{"compound": "hydroxylated α-cristobalite SiO2(101) (single silanols, 4.9 OH/nm²)", "system": "band of the Si-O stretch of OH bonded to Si (mixed with the bend of OH bonded to Si; motion of the slab's own bonds; the higher in wavenumber of 2 such; 3 modes per cell) at the reacting site after the step O-H* + HfCp2Me2 → O-Hf(C5H5)2Me* + CH4, slab model with a cell area of 1.6 nm²", "method": "DFT (PBEsol)", "remark": "not checked against measurements; the product may have lower forms", "out-of-plane IR intensity per cell [km/mol]": 12}